1. capacitor at V = 0 (film: wurtzite Al₀.₆₇Sc₀.₃₃N (0001), both electrodes: VN (111) with N termination), 8 cation monolayers, zigzag-chain minority-cation order, rs-VN epitaxially strained to the film, abrupt interfaces, single-domain state, values for the interface that P points away from: r2SCAN+rVV10 (remark: not checked against measurements; an electrode reconstructed) areal density of Sc(film)–V(electrode) contacts 7.2 per nm², shortest Sc(film)–V(electrode) distance 2.92 Å, ⟨d⟩ of Sc(film)–V(electrode) contacts 3.23 Å
2. oxygen vacancy in 3:1:2 amorphous In-Ga-Zn oxide (In:Ga:Zn cation ratio), 168-atom supercell, sample 5: DD-PBE0 + transition-state theory with r2SCAN prefactors (remark: a learned potential made the glass; not checked against measurements; the highest saddle's energy is only estimated) log₁₀(D / cm² s⁻¹) in charge state +2 at 100 °C -15.4, log₁₀(D / cm² s⁻¹) in charge state +2 at 200 °C -12.4, log₁₀(D / cm² s⁻¹) in charge state +2 at 300 °C -10.5, log₁₀(D / cm² s⁻¹) in charge state +2 at 400 °C -9.2
3. gas-phase dissociation SiH2(NHtBu) → SiH(NHtBu) + H: B2GP-PLYP-D3(BJ)//ωB97X-D3(BJ) (remark: not checked against measurements) bond strength (BDE, 0 K) 2.13 eV
4. (001)-oriented Si with an otherwise Cl-saturated 2×1 surface reconstruction, reaction H2O(g) → OH* + H* (dissociative adsorption) at the two atoms of one dimer (bare Si and bare Si), lateral cell size 2.36 nm²: HSE06-D3(BJ)//r2SCAN+rVV10 (remark: r2SCAN+rVV10 missed its lab check on barriers) activation energy from the adsorbed state 0.50 eV, E_TS relative to the separated reactants -0.66 eV, ΔE‡_rev 2.11 eV
5. amorphous oxide of In and Zn in the atomic ratio 1:2, In atom (neighbours O at 2.05, 2.12, 2.17 and 2.20 Å; nearest metal Zn at 2.93 Å; 2.05 Å from the defect) at an O vacancy (charge +1; the missing O was bonded to 1 In and 2 Zn; nearest metals Zn at 1.9 Å, Zn at 1.9 Å, In at 2.1 Å, Zn at 3.3 Å and Zn at 3.4 Å): LAK on r2SCAN geometries (remark: a learned potential made the glass; this form is never the stable one in HSE06) local s spin magnetization inside the PAW sphere 0.020 electrons, atomic p spin population (PAW sphere) 0.023 electrons, d contribution to the atomic spin moment inside the PAW sphere 0.012 electrons
6. reaction CFI₂(g) + e⁻ → CFI(g) + I⁻(g): ωB97M-V//ωB97X-D3(BJ) (remark: not checked against measurements) thermodynamic threshold energy at 0 K -1.59 eV
7. vacuum-separated Hf₀.₅Zr₀.₅O₂ (101) slab containing 8 cation planes and constructed from the tetragonal structure (space group P42/nmc), indexed on a 3.6 × 3.6 × 5.2 Å cell, Hf and Zr in alternate planes, in-plane lattice relaxed, with areas as cut, bare: one-shot HSE06 on r2SCAN+rVV10 orbitals and geometries (remark: this method missed its lab check; the k-mesh can miss a band edge) bulk-based ionization potential (IP) of the surface with higher E_vac 8.54 eV, bulk-referenced ionization potential on the side with the lower vacuum level 8.29 eV
8. gas-phase dissociative ionization e⁻ + Ir(C5Me5)(CO)2 → Ir(C5Me5)(CO)⁺ + CO + 2 e⁻: ωB97M-V//ωB97X-D3(BJ) (remark: not checked against measurements) thermodynamic threshold energy at 0 K 8.88 eV
9. RuCl on the (0001) surface of ruthenium precovered with 11.8 oxygen atoms per nm², lateral cell area: 1.02 nm²: optB88-vdW//rev-vdW-DF2 (remark: the same calculation in rev-vdW-DF2 missed its lab check on clean surfaces) formation energy relative to Ru(s), HCl(g) and H₂(g) 0.68 eV, coverage-induced change in adsorption energy from the clean surface (positive if weaker) 1.08 eV
10. cristobalite-like GeSe₂ (I-42d), H_Se: r2SCAN+rVV10 with HSE06 band edges (remark: this method missed its lab check on levels) 0–0 transition energy for electron capture starting from charge state 0 1.38 eV, lattice relaxation energy for electron capture by the 0 charge state 0.50 eV, average phonon energy ⟨ħω⟩ for electron trapping at a defect of charge 0 20 meV, lower limit on the Huang–Rhys factor for electron capture by a center of charge 0 25.6, classical energy barrier to non-radiative electron capture by the defect in charge state 0 0.38 eV, emission FWHM at 300 K for electron capture in charge state 0 0.39 eV
11. Al5W (P6322), interstitial N: RPBE (remark: not checked against measurements) E_f − E_f,min for N sites, Al-rich limit bounded by zero native defect formation energy 0.00 eV, E_f − E_f,min for N sites, W-rich limit bounded by zero native defect formation energy 0.00 eV, ΔE_f relative to the most stable N site (midpoint chemical potentials) 0.00 eV
12. Ir(111) with subsurface interstitial O, 1.7 × 10¹⁴ O atoms/cm², most stable position in the 2.15–4.3 Å depth range: rev-vdW-DF2 smallest of the three oxygen vibration frequencies in the rigid-lattice approximation 624 cm-1, middle of the three vibrational frequencies of O (host atoms fixed) 626 cm-1, highest of three vibrational eigenfrequencies with only the O atom free to move 647 cm-1
13. m-HfO₂, V_Hf, charge -1, spin 1/2, about C1 symmetry, nucleus: O with 1 O at 1.32 Å and 2 Hf at 2.17 to 2.36 Å, 1.32 Å from the atom with the most spin: hybrid DFT (HSE06) (remark: the state is in doubt) oxygen-17 hyperfine interaction tensor eigenvalue closest to zero 21.2 MHz, ¹⁷O HFC principal value A_ii (second largest in magnitude) 24.9 MHz, ¹⁷O HFC principal value A_ii (greatest in magnitude) -143 MHz, core-polarisation term of the isotropic ¹⁷O HFCC 44.4 MHz
14. Ti at the Σ11 (113)[1-10] STGB in fcc Rh, solute coverage of 1.19 nm⁻²: DFT (r2SCAN) (remark: this method missed its lab check) min. E_seg, E(most stable segregation site) − E(most stable site in bulk Rh) -0.05 eV
15. antipolar orthorhombic (Pbca) HfO₂ doped with 6.25 cat.% Yb, charge-compensated by oxygen vacancies on 1.56% of the O sites, zero pressure, one Hf₃₀Yb₂O₆₃ SQS: DFT (r2SCAN) (remark: not checked against measurements) energy relative to the polar o-phase (Pca2_1) -11.7 meV per formula unit
16. gas-phase reaction ZrCl3I → ZrCl2I + Cl: a collision-limit estimate on r2SCAN-D4//PBE0-D3(BJ) (remark: not checked against measurements) upper bound on log10(k∞/s⁻¹) at 200 °C -35.7, upper bound on log10(k∞/s⁻¹) at 300 °C -26.5, upper bound on log10(k∞/s⁻¹) at 400 °C -20.0
17. H₂S on amorphous InGaZnO₄ with 6.9 OH/nm², coverage 0.86 per nm², reacted: split into SH (on Zn) and H (on O), 1 S-H bond opened: ωB97M-V//r2SCAN+rVV10 (remark: not checked against measurements; one small patch, and a learned potential made the glass; the surface is metastable, as it has a lower form; other products may be lower) reactive adsorption energy from the gas (negative if exothermic) -1.11 eV
18. a shorted capacitor of wurtzite Al0.67Sc0.33N (0001) between Al(111) electrodes, 8 cation planes thick, ordered alloy with zigzag chains of the rarer cation, fcc Al strained to fit the film, abrupt single-domain model, with 1/3 N removed and 1/3 O added for each outermost cation at its top interface, polarized away from the top interface: RPBE on r2SCAN+rVV10 geometries (remark: the same calculation in HSE06 missed its lab check) Φ_n (P pointing away from the interface) 0.74 eV, E_C − E_F at the interface that the polarisation points towards 0.98 eV, hole barrier height for polarization directed away from the interface 2.24 eV, Φ_p (P pointing toward the interface) 2.01 eV
19. tetragonal perovskite BaTiO₃, Zn_Ba, Δμ_i = 0 for all elements, relative to the elemental phases: hybrid DFT (HSE06) (remark: the perfect host is probably unstable at 0 K; not checked against measurements) formation energy (E_F = E_g/2) 4.69 eV, most stable charge state with the Fermi level at midgap 0.00 e, formation energy at the VBM for charge state +4 2.72 eV, formation energy at the VBM for charge state +3 2.92 eV, formation energy at the VBM for charge state +2 3.50 eV, formation energy at the VBM for charge state 0 4.69 eV
20. gas-phase electron-impact dissociative ionization Ga(AsH₃) + e⁻ → Ga⁺ + AsH₃ + 2e⁻: ωB97M-V//ωB97X-D3(BJ) (remark: not checked against measurements) thermodynamic threshold energy at 0 K 6.00 eV
21. polar Pca2₁ phase of Hf₀.₅Zr₀.₅O₂ with 6.25 cat.% Ge, (001)-oriented film at -1% epitaxial strain, biaxial, one Hf₁₅Zr₁₅Ge₂O₆₄ special quasirandom structure, uniform switching in which polar layers become spacers and vice versa: HSE06 on r2SCAN+rVV10 geometries calculated VBM–CBM gap (at the transition state) 5.75 eV
22. Pca2₁ HfO₂ with 6.25% Ba on cation sites, compensated by vacancies on 3.12% of O sites, zero pressure, single Hf₃₀Ba₂O₆₂ SQS realization, lowest switching path found with all atoms free to move independently, 32 f.u.: HSE06 on r2SCAN+rVV10 geometries (remark: not checked against measurements) polarization reversal barrier 33.1 meV per formula unit
23. gas-phase protolysis Rh(cod)Cp + N2H4 → Rh(NH2NH)(cod) + CpH, cod: 1,5-cyclooctadiene: PBE0-D3(BJ)//ωB97X-D3(BJ) (remark: the same calculation in ωB97M-V missed its lab check on transition metals' reaction enthalpies) Δ_rH(298 K) 128.0 kJ mol⁻¹
24. wurtzite GaN with Sc on 25% of the cation sites, (0001) film at +1% biaxial strain, one quasi-random Ga36Sc12N48 cell: r2SCAN+rVV10 mean Ga charge state from Bader partitioning, positive for electron loss 1.65 e, mean Sc charge state from Bader partitioning, positive for electron loss 1.90 e, mean N charge state from Bader partitioning, positive for electron loss -1.71 e